First-principles data

[transition-state theory on ωB97M-V//r2SCAN+rVV10] bare TiO2 anatase (001), etch step *TiF3 + HF(g) → *TiF3-F + H (on 1 OH) (HF splitting its H-F bond; once the site has reacted with 3 HF), periodic surface cell, 1.28 nm² in area (remark: not checked against measurements; the surface is metastable, as it has a lower form): log10(rate/s⁻¹) per free site, from the gas at 1 Torr and 600 °C = 4.3, base-10 logarithm of the forward rate constant in s⁻¹ at 25 °C, with the adsorbed state as the initial state = 8.6, base-10 logarithm of the forward rate constant in s⁻¹ at 250 °C, with the adsorbed state as the initial state = 10.3, base-10 logarithm of the forward rate constant in s⁻¹ at 600 °C, with the adsorbed state as the initial state = 11.1
[transition-state theory on HSE06-D3(BJ)//r2SCAN+rVV10 with a ωB97M-V cluster correction] (101) face of α-cristobalite (SiO2) bearing 4.9 single silanols (≡Si–OH) per square nanometre, reaction O-SiH3* + iPrOH → O-SiH2(OiPr)* + H2 (co-reactant's ligand exchange; following O-H* + SiH3(NiPr2) → O-SiH3* + HNiPr2; the grafted Si is bonded to one O of the surface), simulation box cross-sectional area: 1.63 nm2 (remark: r2SCAN+rVV10 missed its lab check on barriers; a higher saddle may lie on the way): log10(r/s⁻¹) per free site from the gas at 1 Torr and 100 °C = -9.3, log10(r/s⁻¹) per free site from the gas at 1 Torr and 200 °C = -7.5, log10(r/s⁻¹) per free site from the gas at 1 Torr and 300 °C = -6.3, log10(r/s⁻¹) per free site from the gas at 1 Torr and 400 °C = -5.5, log_10 k(100 °C) for barrier crossing by the adsorbed reactant (k in s⁻¹) = -8.1, log_10 k(200 °C) for barrier crossing by the adsorbed reactant (k in s⁻¹) = -4.0
[transition-state theory on RPBE//r2SCAN+rVV10] H-terminated Ge(111) (one H per surface Ge atom), etch step (*Ge)SiI3 + HF(g) → *GeH + SiI3F(g) (HF breaking the last Si-Ge back bond), simulation box with 1.25 nm² in-plane area (remark: r2SCAN+rVV10 missed its lab check on barriers; a lower path may exist): log10(r/s⁻¹) for barrier crossing per vacant site from the gas at 1 Torr and 25 °C = -26.6, log10(r/s⁻¹) for barrier crossing per vacant site from the gas at 1 Torr and 250 °C = -14.0, log10(r/s⁻¹) for barrier crossing per vacant site from the gas at 1 Torr and 600 °C = -7.1
[transition-state theory on RPBE//r2SCAN+rVV10] F-terminated Si(110) (one F per surface Si atom), etch step (*Si)(*SiF)SiF2 + HCl(g) → (*Si)SiClF2 + *SiHF (HCl breaking the Si-Si chain bond; once the site has reacted with 1 F2), simulation box with 1.25 nm² in-plane area (remark: r2SCAN+rVV10 missed its lab check on barriers): log10(r/s⁻¹) for barrier crossing per vacant site from the gas at 1 Torr and 25 °C = -28.5, log10(r/s⁻¹) for barrier crossing per vacant site from the gas at 1 Torr and 250 °C = -15.2, log10(r/s⁻¹) for barrier crossing per vacant site from the gas at 1 Torr and 600 °C = -8.0
[transition-state theory on HSE06-D3(BJ)//r2SCAN+rVV10 with a CCSD(T) cluster correction] (10-10)-oriented β-Si3N4 covered by NH2 and NH species at respective areal densities of 4.5 and 4.5 per nm², etch step (*N)SiF3 + HF(g) → *NH + SiF4(g) (HF breaking the last Si-N back bond, with a neighbouring group of the surface as the proton's relay; once the site has reacted with 2 HF; the site also has a dative bond to *NH2), simulation box with 1.32 nm² in-plane area (remark: r2SCAN+rVV10 missed its lab check on barriers; this method's largest rise lies between other states): log10(r/s⁻¹) for barrier crossing per vacant site from the gas at 1 Torr and 250 °C = -1.7, log10(r/s⁻¹) for barrier crossing per vacant site from the gas at 1 Torr and 600 °C = 1.3, log10 of the forward rate constant (s⁻¹) at 25 °C, starting from the adsorbed reactant = -9.2, log10 of the forward rate constant (s⁻¹) at 250 °C, starting from the adsorbed reactant = 1.5, log10 of the forward rate constant (s⁻¹) at 600 °C, starting from the adsorbed reactant = 7.2
[transition-state theory on HSE06-D3(BJ)//r2SCAN+rVV10] (0001) surface of α-Al2O3, hydroxylated with 15.3 bridging OH per nm², reaction O-WF5* + H2O → O-WF4(OH)* + HF (co-reactant's ligand exchange; following O-H* + WF6 → O-WF5* + HF; the grafted W is bonded to one O of the surface), simulation box cross-sectional area: 1.37 nm2 (remark: r2SCAN+rVV10 missed its lab check on barriers): log10(r/s⁻¹) per free site from the gas at 1 Torr and 100 °C = -4.7, log10(r/s⁻¹) per free site from the gas at 1 Torr and 200 °C = -3.6, log10(r/s⁻¹) per free site from the gas at 1 Torr and 300 °C = -2.8, log10(r/s⁻¹) per free site from the gas at 1 Torr and 400 °C = -2.3, log_10 k(100 °C) for barrier crossing by the adsorbed reactant (k in s⁻¹) = -2.7, log_10 k(200 °C) for barrier crossing by the adsorbed reactant (k in s⁻¹) = 0.2
[transition-state theory on RPBE//r2SCAN+rVV10] CoCl2(10-14) with a single extra CoCl2 formula unit, ligand transfer Cl* + Hhfac → hfac* + HCl, which hands hfac to the added Co atom (originally bonded to 4 Cl), periodic surface cell, 1.49 nm² in area (remark: r2SCAN+rVV10 missed its lab check on barriers; a higher saddle may lie on the way): log10(rate/s⁻¹) per free site, from the gas at 1 Torr and 150 °C = -6.0, log10(rate/s⁻¹) per free site, from the gas at 1 Torr and 250 °C = -5.0, log10(rate/s⁻¹) per free site, from the gas at 1 Torr and 350 °C = -4.3